We ran PET-OMat-S (machine-learned potential) on P_{C} in WC-type MoC (substituted fraction x = 1/18) and found that its substitution energy is 0.88 eV.